First-principles data

[r2SCAN meta-GGA] beta-Li2SO4, -2.25% strain along [010], no Poisson relaxation (remark: doubtful): orientationally averaged effective hole mass (harmonic average) = 5.833 m_e
[PBE+D3(BJ)] AlB5P6 in Cm: orientationally averaged effective hole mass (harmonic average) = 0.306 m_e
[r2SCAN meta-GGA] Al5P3Sb2 in R3m: orientationally averaged effective hole mass (harmonic average) = 0.300 m_e
[r2SCAN meta-GGA] HgVSe2S, sheet, on the lattice of HgPSe2S (remark: doubtful): orientationally averaged effective hole mass (harmonic average) = 5.360 m_e
[optB88-vdW] Ge5HfN8 in I-4 (remark: doubtful): orientationally averaged effective hole mass (harmonic average) = 1.030 m_e
[AM05] Na3ScF6 in Fm-3m (remark: doubtful): orientationally averaged effective hole mass (harmonic average) = 3.579 m_e
[GGA-PBE] yttrium scandium gallium nitride YScGaN3 in P3m1, biaxially strained by +1.5% in the (0001) plane: orientationally averaged effective hole mass (harmonic average) = 0.574 m_e, E(ε) − E(0) = 6.526 meV per atom, mean biaxial stress (tension positive) = 5.791 GPa
[mBJ] gallium indium nitride GaIn4N5 in R3m: orientationally averaged effective hole mass (harmonic average) = 0.262 m_e
[RPBE] TiSiC2 in P3m1: orientationally averaged effective hole mass (harmonic average) = 0.423 m_e
[GGA-PBE] cubic TlI in Pm-3m (remark: doubtful): orientationally averaged effective hole mass (harmonic average) = 0.521 m_e
[GGA-PBEsol] zinc tungsten oxide ZnWO4 in P2/c, biaxially strained by -0.5% in the (001) plane (remark: doubtful): orientationally averaged effective hole mass (harmonic average) = 1.422 m_e
[GGA-PBE] Pb2HfTiO6 in R3m: orientationally averaged effective hole mass (harmonic average) = 0.606 m_e
[GGA-PBE] K2Sr2Si2O7 in P-3 (remark: doubtful): orientationally averaged effective hole mass (harmonic average) = 4.956 m_e
[revTPSS] SnSi2O6 in C2, -2.4% biaxial strain in the (001) plane, other dimensions held: orientationally averaged effective hole mass (harmonic average) = 2.908 m_e, E(ε) − E(0) = 5.207 meV per atom, mean biaxial stress (tension positive) = -1.580 GPa
[r2SCAN meta-GGA] barium bismuth tantalum oxide Ba2BiTaO6 in R-3, biaxially strained by -1% in the (0001) plane: orientationally averaged effective hole mass (harmonic average) = 0.403 m_e
[r2SCAN meta-GGA] 15R-SiC in R3m, +1% equibiaxial strain in (0001), other strain components zero: orientationally averaged effective hole mass (harmonic average) = 0.586 m_e, E(ε) − E(0) = 3.988 meV per atom, mean biaxial stress (tension positive) = 6.054 GPa [lab value: unstrained SiC (6H, P63mc): hole mass 1 m_e (single overall value)]
[revPBE] SnSi7C8 in Pm: orientationally averaged effective hole mass (harmonic average) = 0.666 m_e
[PBE+D3(BJ)] tantalum niobium vanadium oxide TaNb2VO10 in Pm, +1.5% strain along [100], no Poisson relaxation: orientationally averaged effective hole mass (harmonic average) = 2.103 m_e, E(ε) − E(0) = 1.296 meV per atom, uniaxial normal stress (compression negative) = 2.666 GPa
[GGA-PBE] Al6P2As3Sb in Cm, -0.8% [001] uniaxial strain: orientationally averaged effective hole mass (harmonic average) = 0.297 m_e, E(ε) − E(0) = 0.615 meV per atom, uniaxial normal stress (compression negative) = -1.046 GPa
[GGA-PBE] ZnNaCO3F in P-6m2, at p = 6 GPa (remark: doubtful): orientationally averaged effective hole mass (harmonic average) = 2.401 m_e
[LDA+U] ZnCl2 in R-3m (remark: doubtful): orientationally averaged effective hole mass (harmonic average) = 1.512 m_e
[GFN1-xTB (tight binding)] beta-Si3N4, biaxially strained by -0.5% in the (10-10) plane: orientationally averaged effective hole mass (harmonic average) = 1.683 m_e, E(ε) − E(0) = 0.616 meV per atom, mean biaxial stress (tension positive) = -1.750 GPa
[DFT-LDA] Ge2PBr, sheet: orientationally averaged effective hole mass (harmonic average) = 0.359 m_e
[GGA-PBEsol] SiGe in P-6m2 (remark: doubtful: the gap is so narrow that the bands may be inverted): orientationally averaged effective hole mass (harmonic average) = 0.170 m_e